| Compound | Space group | System | Method | Result |
|---|---|---|---|---|
| wurtzite ZnO | P63mc | Au on Zn's site, charge -1, Au relaxed off the site | r²SCAN | distance r(Au–O) to the nearest O (counting atoms neighbouring Au or its initial position) 2.06 Å; Au–O bond-stretching force constant (closest O atom among the neighbours of Au and of its original site) 11.0 eV/Å²; interatomic distance from Au to its 2nd nearest O among the neighbours of Au and of its original site 2.07 Å; Au–O stretching force constant for the 2nd nearest O atom among the neighbors of Au and of its initial site 10.3 eV/Å²; distance r(Au–Zn) to the nearest Zn (counting atoms neighbouring Au or its initial position) 2.57 Å; Au–Zn bond-stretching force constant (closest Zn atom among the neighbours of Au and of its original site) 4.4 eV/Å² |
| indium gallium zinc oxide (ZnInGaO4) | R3m | Au_In, ordered cell, defect charge +2 | r²SCAN | Au–O interatomic distance (6 closest O neighbours) 2.04 Å; longitudinal force constant Φ_L(Au–O) for the 6 O atoms nearest to Au 11.3 eV/Å² |